r2SCAN on HSE06 geometries run on monoclinic HfO2 (#14), pair made of Sn incorporated on the Hf sublattice and Ti incorporated on the Hf sublattice, charge state -1, total spin 1/2, approximate point group C1 finished: net spin on all the Hf atoms = 0.03 electrons, net spin on all the O atoms = 0.08 electrons, net spin on all the Sn atoms = 0.01 electrons, net spin on all the Ti atoms = 0.88 electrons
r²SCAN run on Nb4N3 (I4/mmm), Na migration by the vacancy mechanism, on Nb's site, paired with a vacancy of Nb finished: Bader charge of Na (in the lowest state) = 0.80 e, magnetic moment of Na (in the lowest state) = 0 μB, relaxation volume (in the lowest state) = -2.3 Å³, shortest Na-N distance (in the lowest state) = 2.25 Å